DFT results

Co13Ga9 (C2/m) | r2SCAN | average Bader charge of Co -0.18 e | average Bader charge of Ga 0.26 e